{"compound": "cubic MnCoRhAl", "space_group": "No. 216", "method": "r2SCAN meta-GGA", "unscreened plasma energy of the conduction electrons [eV]": 3.84, "first (lowest) plasmon energy [eV]": 16.79, "solar absorptivity of the opaque material [%]": 45, "luminous transmittance T_lum for a 10 nm thin film [%]": 18, "average interband dielectric loss factor ε″ over the 800–2500 nm band": 22}
{"compound": "tetragonal BaCuAsF", "space_group": "No. 129", "method": "r2SCAN meta-GGA", "per-atom electron population of the occupied As(4p) states": 4.3, "centre of gravity of the occupied As 4p states with respect to the Fermi energy [eV]": -2.69, "per-atom electron population of the occupied F(2p) states": 5.7, "centre of gravity of the occupied F 2p states with respect to the Fermi energy [eV]": -5.63}
{"compound": "trigonal Fr2OsF6", "space_group": "No. 164", "method": "r2SCAN shifted to the HSE06 gap", "theoretical onset energy in excess of the band gap Eg [eV]": 1.53, "direct absorption onset at α = 10 μm⁻¹ [eV]": 6.91, "direct contribution to the absorption coefficient at 589 nm [per μm]": 0.00, "ideal solar cell efficiency for a 0.5 μm thick absorber with direct absorption only [%]": 1.1}
{"compound": "orthorhombic RbKP3", "space_group": "No. 69", "method": "HSE06 hybrid DFT", "theoretical minimum direct band gap [eV]": 1.31, "theoretical SOC-corrected band gap [eV]": 1.31}